First-principles data

Ba6IrN [C2/m] by r2SCAN+rVV10 -> net spin moment 0.00 μ_B/atom
Co6Ni5Ir [Cmmm], 193Ir Mössbauer spectrum by r2SCAN meta-GGA -> nuclear quadrupole splitting of Ir -0.30 mm/s, V_zz(Ir) -1.93 ×10²¹ V/m², quadrupole asymmetry parameter for iridium 0.00
monoclinic Sr3Au2Ge2 [C2/m, #12] by r2SCAN meta-GGA -> V_zz(Au) 45.5 ×10²¹ V/m², quadrupole asymmetry parameter for gold 0.50, magnitude of C_Q(Au) 602 MHz, highest Au NQR frequency 313 MHz, quadrupole asymmetry parameter for germanium 0.07
Ba3(AsO4)2 [R-3m] by r2SCAN meta-GGA -> average linear thermal expansion coefficient at 100 K 11.4 ppm/K, average linear thermal expansion coefficient at 200 K 14.2 ppm/K, average linear thermal expansion coefficient at 300 K 15.2 ppm/K, average linear thermal expansion coefficient at 400 K 15.7 ppm/K, average linear thermal expansion coefficient at 500 K 16.0 ppm/K, average linear thermal expansion coefficient at 700 K 16.3 ppm/K
L21 Ru2CrSn, neutral V_{Sn}, Sn-rich by r2SCAN meta-GGA -> unrelaxed defect formation energy 5.04 eV
orthorhombic Y3CTe [Cmcm, #63] by r2SCAN meta-GGA -> ω_p 2.15 eV, square root of the mean-square Fermi velocity 3.05 ×10⁵ m/s, ρ_0 × λ 33.9 ×10⁻¹⁶ Ω m², smallest principal plasma frequency 1.53 eV, largest principal plasma frequency 2.84 eV, resistivity–mean free path product along the best axis 19.8 ×10⁻¹⁶ Ω m²
Pb2ZrTiO6 [R3m], Sb on Ti's site by DD-RSH-CAM -> photoluminescence peak energy for radiative recombination of a valence-band hole with the defect in charge state 0 2.39 eV
monoclinic lithium hafnate [C2/c, #15], Nb_{Hf} by r2SCAN with HSE06 band edges -> transition level ε(+/0) measured from the VBM 4.43 eV, transition level ε(+/0) measured down from the CBM 1.59 eV, transition level ε(0/−) measured from the VBM 4.81 eV, transition level ε(0/−) measured down from the CBM 1.21 eV, transition level ε(−/2−) measured from the VBM 5.34 eV, transition level ε(−/2−) measured down from the CBM 0.68 eV
monoclinic La8RuPd2 [C2/m, #12], 99Ru Mössbauer spectrum by r2SCAN meta-GGA -> quadrupole coupling eQV_zz at the Ru site -0.18 mm/s, V_zz(Ru) -2.31 ×10²¹ V/m², quadrupole asymmetry parameter for ruthenium 0.55
tetragonal Fe2Rh5Ir [I4/mmm, #139], 193Ir Mössbauer spectrum by r2SCAN meta-GGA -> nuclear quadrupole splitting of Ir -0.38 mm/s, V_zz(Ir) -2.34 ×10²¹ V/m², quadrupole asymmetry parameter for iridium 0.64
orthorhombic Hf2Co2Si [Cmmm, #65] by r2SCAN meta-GGA -> bandwidth of spin-wave excitations 891 meV, maximum magnon velocity v_max 170 km s⁻¹, min. magnon speed 76 km s⁻¹
tetragonal CoRh2Ir [I4/mmm, #139] by r2SCAN + spin-orbit coupling -> MAE per unit volume -5.65 MJ/m³, E_MCA -1.9 meV per magnetic atom
rhombohedral Na3Tl3IrO8 [R-3m, #166] by r2SCAN meta-GGA -> V_zz(Ir) 17.8 ×10²¹ V/m², quadrupole asymmetry parameter for iridium 0.00, magnitude of C_Q(Ir) 352 MHz, highest Ir NQR frequency 176 MHz
hexagonal AuZn15 [P-6m2, #187] by r2SCAN meta-GGA -> V_zz(Au) 3.25 ×10²¹ V/m², quadrupole asymmetry parameter for gold 0.00, magnitude of C_Q(Au) 43.0 MHz, highest Au NQR frequency 21.5 MHz
tetragonal Ni3P (110) on top of monoclinic BiSe2 (100) by r2SCAN+rVV10 (remark: this method failed a lab check: work of separation) -> separation work 1.56 J m-2
orthorhombic ZrRhPtAu [Pmmm, #47], 197Au Mössbauer spectrum by r2SCAN meta-GGA -> nuclear quadrupole splitting of Au -0.85 mm/s, V_zz(Au) -7.84 ×10²¹ V/m², quadrupole asymmetry parameter for gold 0.34
rhombohedral Ca3FeRhO6 [R-3c, #167] by r2SCAN + spin-orbit coupling -> Fe orbital magnetic moment (spin quantization axis along [0.06 0.03 1]) 0.018 μ_B, Fe orbital moment for magnetization along the b axis 0.013 μ_B
tetragonal Ni2Pd9Cu [P4/mmm, #123] by r2SCAN meta-GGA -> mean Bader charge on nickel atoms 0.43 e, mean Bader charge on palladium atoms -0.13 e, mean Bader charge on copper atoms 0.30 e
rhombohedral tricalcium silicate [R3m, #160], Al_{Si}, under growth conditions most conducive to the defect, on the 3a site at (0, 0, 0.66) by r2SCAN with HSE06 band edges (remark: further charges may be stable; The perfect crystal gains by a distortion that a defect or a carrier set off in another calculation, so it is probably unstable at 0 K, and these numbers are for the undistorted form) -> E_form (E_F at midgap) -0.47 eV
tetragonal AgCd2GaO4 [I-42m, #121] by r2SCAN meta-GGA -> u_rms of O along c at 298 K 0.137 angstrom, rms displacement of O perpendicular to c at 298 K 0.115 angstrom
tetragonal Ti4MnRh [P4/mmm, #123] by r2SCAN + spin-orbit coupling -> MAE per unit volume -0.074 MJ/m³, E_MCA -0.042 meV per magnetic atom
monoclinic Cr2Rh6Pd [C2/m, #12] by r2SCAN meta-GGA -> mean spins by Hirshfeld partitioning (Cr) 2.89 μB
AlP (110)–TaN interface by r2SCAN meta-GGA -> areal energy density of the interface 0.54 J m-2
monoclinic lithium iron(III) pyrophosphate [P21, #4] by r2SCAN + spin-orbit coupling -> Fe orbital magnetic moment (spin quantization axis along [1 0 0.20]) 0.013 μ_B, Fe orbital moment for magnetization along the b axis 0.014 μ_B